| crystal | case | method | remark | result |
|---|---|---|---|---|
| vacancy-compensated Sr-doped Pca2₁ HfO2, Sr on 3.12% of cation sites and vacancies on 1.56% of O sites | (111) film, +3% biaxial strain, Hf31SrO63 SQS cell, homogeneous polarization switching with polar and spacer layers interchanged | HSE06 on r2SCAN+rVV10 geometries | not checked against measurements; may be too low, as this method's own top may lie elsewhere | polarization reversal barrier 19.5 meV per formula unit |
| vitreous SiO2 | reaction Si-O + H2 → Si-H + H-O of one molecule with one Si-O bond, host alone without the guest molecule, one representative 1.63 Å bond in a 128° Si–O–Si linkage, with 4 O ligands on the Si to be attacked and 2 Si on the leaving O | r2SCAN+rVV10 | a learned potential made the glass | Bader effective charge of the Si being attacked 3.26 e; atoms-in-molecules (AIM) net charge of the leaving oxygen -1.64 e |
| CO(ads) layer on TiSi(210) (Si-term., b < c < a) | A = 0.97 nm² | RPBE//rev-vdW-DF2 | not checked against measurements; at best metastable in rev-vdW-DF2; a forced packing, past saturation | mean adsorption energy per adsorbate at 16.4 per nm² (negative values mean binding) 0.18 eV |
| one Sb adatom on pristine θ-TaN(0001) with Ta termination | - | rev-vdW-DF2 | not checked against measurements | adatom adsorption energy E_ads (gas-phase atom as zero, negative if bound) -5.068 eV |
| amorphous multicomponent oxide with In, Ga and Zn cations in a mole ratio of 2:1:1 | O atom (bonded to 3 In; 3.02 Å from the defect) at an O vacancy (charge 0; the missing O was bonded to 1 In, 1 Ga and 1 Zn; nearest metals Ga at 1.4 Å, In at 1.8 Å, Zn at 2.0 Å, In at 3.6 Å and In at 3.8 Å) | r²SCAN | such values missed their lab check; a learned potential made the glass | ¹⁷O quadrupolar coupling constant C_Q 4.98 MHz; electric field gradient asymmetry parameter 0.08 |
| wurtzite ZnO doped with 8.33% Sr on the cation sites | fully relaxed, one Zn44Sr4O48 SQS, lowest unconstrained polarization switching pathway found for 48 f.u. | r²SCAN | not checked against measurements | polarization reversal barrier 49.3 meV per formula unit |
| amorphous TiO2 with 4.1 OH per 100 Å² of surface | tricarbonyl(trimethylenemethane)ruthenium adsorbed on a full inhibitor layer of 3-hexyne (bound by hexyne + H* → C6H11*; 2.7 per nm²), 1.46 nm² surface unit cell, gas-phase pressure of 10 Pa | transition-state theory on r2SCAN+rVV10 | not checked against measurements; one patch of a glass that a learned potential made; with estimated vibrations | log10 of the equilibrium site occupancy (fraction of sites) by the intact molecule at 250 °C, neglecting reactions -9.8 |
| Ni(CH2CHCH2)Cp adsorbed on Ni/Si-terminated NiSi(010) (axes b < a < c) | - | rev-vdW-DF2 | this method missed its lab check on binding energies | harmonic free energy of adsorption at 10 Pa and 200 °C -0.74 eV; harmonic free energy of adsorption at 10 Pa and 300 °C -0.45 eV; harmonic free energy of adsorption at 10 Pa and 400 °C -0.17 eV |